{"formula": "Nb5Te4", "sg": "I4/m, no. 87", "case": "point defect N_Te, on 1 of 12 sublattice sites", "xc": "DFT (r2SCAN)", "density of electronic states g(E) within roughly 0.4 eV on either side of the Fermi level [states/eV per atom]": 0.543}
{"formula": "BaNi3Ge2", "sg": "P63/mmc, no. 194", "case": "point defect V_Ni (q = 0) (12-fold site), 36 atoms/cell", "xc": "HSEsol", "density of electronic states g(E) within roughly 0.4 eV on either side of the Fermi level [states/eV per atom]": 0.425}
{"formula": "Ni3AgCu2Sn2", "sg": "P-4m2, no. 115", "xc": "hybrid DFT (HSE06)", "density of electronic states g(E) within roughly 0.4 eV on either side of the Fermi level [states/eV per atom]": 0.376}
{"formula": "Ba3In2Bi2Sb2", "sg": "Cm", "xc": "TM", "density of electronic states g(E) within roughly 0.4 eV on either side of the Fermi level [states/eV per atom]": 0.236}
{"formula": "Mo3VS5Se3", "sg": "P3m1, no. 156", "case": "point defect v_S (q = 0) (site 2 of 5), 36 atoms/cell", "xc": "DFT (LDA)", "density of electronic states g(E) within roughly 0.4 eV on either side of the Fermi level [states/eV per atom]": 0.253, "spin polarization around the Fermi energy [%]": -6.17, "total spin magnetic moment of the cell [μ_B]": 1.946, "maximum spin magnetic moment on a single atom [μ_B]": 0.733}
{"formula": "La8SnBi3Te4", "sg": "R-3m, no. 166", "case": "point defect V_La (q = 0) (next to 3 Bi and 3 Te), 32 atoms/cell", "xc": "DFT (LDA)", "density of electronic states g(E) within roughly 0.4 eV on either side of the Fermi level [states/eV per atom]": 0.343}
{"formula": "L10 AuCu", "sg": "P4/mmm, no. 123", "case": "point defect Pt_Cu, on 1 of 16 sublattice sites", "xc": "DFT (r2SCAN)", "density of electronic states g(E) within roughly 0.4 eV on either side of the Fermi level [states/eV per atom]": 0.282}
{"formula": "CuIn2Bi2", "sg": "C2/c", "case": "neutral In interstitial, 30-atom cell", "xc": "DFT (r2SCAN)", "density of electronic states g(E) within roughly 0.4 eV on either side of the Fermi level [states/eV per atom]": 0.382}
{"formula": "A15 Nb3Si", "sg": "Pm-3n, no. 223", "case": "point defect Ta_Nb, on 1 of 24 sublattice sites", "xc": "DFT-PBEsol", "density of electronic states g(E) within roughly 0.4 eV on either side of the Fermi level [states/eV per atom]": 1.062}
{"formula": "CsCl-type NpAs", "experiment": "NpAs (NaCl type, Fm-3m): ordered moment 2.5 μB (single crystal, for Np, field-induced ferromagnetic state at 50 kOe, neutron diffraction)", "xc": "hybrid DFT (HSE06)", "density of electronic states g(E) within roughly 0.4 eV on either side of the Fermi level [states/eV per atom]": 0.595, "spin polarization around the Fermi energy [%]": 83.47, "maximum spin magnetic moment on a single atom [μ_B]": 3.678}
{"formula": "Ru5Ni3", "sg": "C2/m, no. 12", "xc": "DFT (r2SCAN)", "density of electronic states g(E) within roughly 0.4 eV on either side of the Fermi level [states/eV per atom]": 1.223}
{"formula": "BaRhIrSn2", "sg": "P4/nmm, no. 129", "case": "point defect Ir_Rh (q = 0), 30 atoms/cell", "xc": "MS-PBEl", "density of electronic states g(E) within roughly 0.4 eV on either side of the Fermi level [states/eV per atom]": 0.650}
{"formula": "TiW", "sg": "R3", "xc": "HISS", "density of electronic states g(E) within roughly 0.4 eV on either side of the Fermi level [states/eV per atom]": 0.491}
{"formula": "Sr2Ag3In4Sn", "sg": "P-4m2, no. 115", "case": "point defect Sr_In (q = 0) (site 1 of 3), 30 atoms/cell", "xc": "hybrid DFT (HSE06)", "density of electronic states g(E) within roughly 0.4 eV on either side of the Fermi level [states/eV per atom]": 0.365}
{"formula": "Nb2WMo4", "sg": "R3m, no. 160", "case": "point defect Sn_Nb (site 1 of 2), on 1 of 8 sublattice sites", "xc": "DFT (r2SCAN)", "density of electronic states g(E) within roughly 0.4 eV on either side of the Fermi level [states/eV per atom]": 0.521}
{"formula": "Ag4Cu2Al7In", "sg": "Cm, no. 8", "case": "distant pair", "xc": "SOGGA11", "density of electronic states g(E) within roughly 0.4 eV on either side of the Fermi level [states/eV per atom]": 0.344}
{"formula": "Ru2NiAgAl6", "sg": "Amm2", "case": "neutral Ru vacancy (next to 1 Ag, 9 Al and 4 Ru), 30-atom cell", "xc": "OFR2", "density of electronic states g(E) within roughly 0.4 eV on either side of the Fermi level [states/eV per atom]": 0.264}
{"formula": "WAl5", "sg": "P6322, no. 182", "xc": "r²SCAN+rVV10", "density of electronic states g(E) within roughly 0.4 eV on either side of the Fermi level [states/eV per atom]": 0.173}
{"formula": "Pd4CuAl3", "sg": "P4/mmm, no. 123", "xc": "OFR2", "density of electronic states g(E) within roughly 0.4 eV on either side of the Fermi level [states/eV per atom]": 0.325}
{"formula": "LaPt4Zn", "sg": "F-43m, no. 216", "case": "point defect Cu_Pt, on 1 of 16 sublattice sites", "xc": "DFT (r2SCAN)", "density of electronic states g(E) within roughly 0.4 eV on either side of the Fermi level [states/eV per atom]": 0.359}
{"formula": "L12 Ni3Ge", "sg": "Pm-3m", "case": "Ru substituting for Ge, 1 in 8", "xc": "DFT (LDA)", "density of electronic states g(E) within roughly 0.4 eV on either side of the Fermi level [states/eV per atom]": 0.908, "spin polarization around the Fermi energy [%]": -1.98, "total spin magnetic moment of the cell [μ_B]": 1.717, "maximum spin magnetic moment on a single atom [μ_B]": 0.639}
{"formula": "CaMg2LaAg4", "sg": "R-3m, no. 166", "case": "point defect Mg_La (q = 0), 32 atoms/cell", "xc": "HISS", "density of electronic states g(E) within roughly 0.4 eV on either side of the Fermi level [states/eV per atom]": 0.437}
{"formula": "Ca3YAl8", "sg": "P3m1, no. 156", "case": "point defect B_i (q = 0), 36 atoms/cell", "xc": "DFT-PBEsol", "density of electronic states g(E) within roughly 0.4 eV on either side of the Fermi level [states/eV per atom]": 0.476}
{"formula": "Ta3NbW8", "sg": "P3m1, no. 156", "case": "point defect Mn_Ta (next to 3 Nb and 5 W), on 1 of 12 sublattice sites", "xc": "DFT-PBEsol", "density of electronic states g(E) within roughly 0.4 eV on either side of the Fermi level [states/eV per atom]": 0.473}
{"formula": "Hf3Ti2Se9Te", "sg": "P3m1, no. 156", "xc": "mBEEF", "density of electronic states g(E) within roughly 0.4 eV on either side of the Fermi level [states/eV per atom]": 0.217}
{"formula": "Ti2TaGe", "sg": "P4/mmm, no. 123", "case": "point defect Pb_Ge, on 1 of 8 sublattice sites", "xc": "optB88-vdW", "density of electronic states g(E) within roughly 0.4 eV on either side of the Fermi level [states/eV per atom]": 0.852}
{"formula": "Hf4Ni3P8", "sg": "P-4m2, no. 115", "case": "point defect Se_P (site 3 of 4), 12.5% Se-doped", "xc": "rev-vdW-DF2", "density of electronic states g(E) within roughly 0.4 eV on either side of the Fermi level [states/eV per atom]": 0.400}
{"formula": "LaZrN2", "sg": "R-3m", "xc": "BEEF-vdW", "density of electronic states g(E) within roughly 0.4 eV on either side of the Fermi level [states/eV per atom]": 0.294}
{"formula": "Cu2GeS3", "sg": "Imm2", "case": "P substituting for S (next to 3 Cu and 1 Ge), 1 in 15", "xc": "hybrid DFT (HSE06)", "density of electronic states g(E) within roughly 0.4 eV on either side of the Fermi level [states/eV per atom]": 0.104}
{"formula": "Ti5Pd", "sg": "Cmmm, no. 65", "case": "point defect W_Ti (site 3 of 3), 10% W-doped", "xc": "hybrid DFT (HSE06)", "density of electronic states g(E) within roughly 0.4 eV on either side of the Fermi level [states/eV per atom]": 0.654}
{"formula": "Ta2CoAl3", "sg": "R-3m", "case": "W substituting for Ta, 1 in 8", "xc": "DFT (r2SCAN)", "density of electronic states g(E) within roughly 0.4 eV on either side of the Fermi level [states/eV per atom]": 0.667}
{"formula": "La2PdAu3Ge4", "sg": "C222, no. 21", "xc": "DFT-PBEsol", "density of electronic states g(E) within roughly 0.4 eV on either side of the Fermi level [states/eV per atom]": 0.419}